* orthorhombic SrSnS$_3$ in Pnma, orthorhombic: LDA theoretical energy gap 0.59 eV
* BiSbSe2Te in R3m: GGA-PBEsol (remark: doubtful: the gap is so narrow that the bands may be inverted) hole conductivity effective mass (directional harmonic mean) 0.113 m_0
* orthorhombic TiW in Cmmm, orthorhombic, (100) face, 9.4 Å film: r²SCAN surface formation energy 2.82 J m-2
* Ti2Sn in P63/mmc, (11-20) surface, 4.7 Å film: GGA-PBEsol mean NN distance 2.745 angstrom, slab thickness between the outermost nuclei 2.876 angstrom, minimum nearest-neighbour distance 2.708 angstrom
* orthorhombic ordered W$_{0.5}$Mo$_{0.5}$Si$_2$ in Cmmm, orthorhombic, (100) face, 9.0 Å film: GGA-PBE electronic density of states near the Fermi level (within about 0.2 eV) 0.428 states/eV per atom
* orthorhombic ordered PbSe$_{0.5}$Te$_{0.5}$ in Pmc2$_1$, orthorhombic, (110) face, 6.3 Å film: GGA-PBEsol (remark: doubtful) surface formation energy 0.15 J m-2
* orthorhombic TiNbSi$_4$ in Amm2, orthorhombic: GGA-PBEsol E$_f$ -0.59 eV per atom
* tetragonal ZrVAl$_6$ in P4/mmm, tetragonal, neutral Zr vacancy, 32-atom cell, from the pure elements: GGA-PBEsol formation energy E$_f$ 1.91 eV
* L12 HfRh$_3$: WC electronic density of states near the Fermi level (within about 0.4 eV) 0.925 states/eV per atom
* InGaSbBi in R3m, (11-20) surface, 9.1 Å film: WC E$_{vac}$ − E$_{VBM}$ 4.37 eV
* rhombohedral ZnGeN$_2$ in R-3m, rhombohedral, (10-10) face, 5.1 Å film: PET-MAD-S 1.6 (machine-learned potential) surface formation energy 1.38 J m-2
* hexagonal ZrSiC$_2$ in P6$_3$mc, hexagonal, (11-20) face, 8.3 Å film: GGA-PBE E$_{vac}$ − E$_{CBM}$ 2.73 eV
* monoclinic Ru$_2$Cu$_3$Al$_5$ in C2/m, monoclinic, Ge-for-Al substitution (next to 6 Al, 4 Cu and 4 Ru), 10% Ge: BLYP electronic density of states near the Fermi level (within about 0.4 eV) 0.302 states/eV per atom
* tetragonal Mg$_2$SnPBr$_3$ in P4/mmm, tetragonal: SCAN electronic density of states near the Fermi level (within about 0.4 eV) 0.095 states/eV per atom
* CdSnS2 in R3m, sheet, 2 layers: HSE06@PBE (remark: doubtful) E$_{vac}$ − E$_{CBM}$ 4.48 eV
* CdHgSe2 in P3m1, (11-20) surface, 6.5 Å film: GGA-PBE theoretical energy gap 1.54 eV
* rhombohedral ordered Cd$_{0.6}$Hg$_{0.4}$Te in R3m, rhombohedral: PBE+D4 bulk modulus 40 GPa
* cubic Sc$_4$Ir$_7$Si$_6$ in Im-3m, cubic: GGA-PBE electronic density of states near the Fermi level (within about 0.4 eV) 0.424 states/eV per atom
* ZrGe2Si3N8 in Pm: HSE theoretical widest gap in the density of states around E$_F$ 3.832 eV, theoretical HOMO-LUMO energy gap ΔE$_{HL}$ 3.832 eV
* RuIr3O8 in Cmmm: r²SCAN (remark: doubtful: it includes the strain energy of another functional's geometry) E$_f$ -1.02 eV per atom
* orthorhombic ordered Ta$_{0.5}$Nb$_{0.5}$Sb in Imm2, orthorhombic, (010) face, 3.7 Å film: GGA-PBE mean NN distance 2.745 angstrom, slab thickness between the outermost nuclei 5.583 angstrom, minimum nearest-neighbour distance 2.672 angstrom
* Ti2PdZn in P4mm, Cu substituting for Zn, 1 in 8: PET-MAD-S 1.6 (machine-learned potential) ΔE$_{sub}$ 0.20 eV
* orthorhombic Si$_2$N$_2$O in Cmc2$_1$, orthorhombic, (010) face, 11.1 Å film: GGA-PBE mean NN distance 1.660 angstrom, slab thickness between the outermost nuclei 9.768 angstrom, minimum nearest-neighbour distance 1.612 angstrom
* Al6P4SbAs in Cm: HSE06@PBE theoretical energy gap 1.75 eV